DFT results

Calculations on AgGaGeO4 in I-4 (at 300 K) with r2SCAN yield a frequency below which heat is carried in 100 nm grains (50%) of 55 cm-1 and a frequency below which heat is carried in 100 nm grains (90%) of 183 cm-1.

With r2SCAN+rVV10, we obtain for chalcopyrite lithium indium telluride a formation energy of -0.75 eV per atom.